Simulation summary

Ni9O8F2 (C2/m) by r2SCAN+U (remark: the magnetic order is undecided) => spontaneous magnetization 0.00 T, energy gain of the FM state over the most stable alternative spin configuration -90 meV per magnetic atom
WScCl6 (Fm-3m) by r2SCAN+rVV10 => spontaneous magnetization 0.00 T
Ru2Mg13Gd3Li2 (P4/mmm) by r2SCAN (remark: the magnetic order is undecided) => spontaneous magnetization 0.56 T, magnitude of the spin polarization at the Fermi level 7 %, energy gain of the FM state over the most stable alternative spin configuration 0.0 meV per magnetic atom
MoTaBa2O6 (Fm-3m) by HSE06 => spontaneous magnetization 0.00 T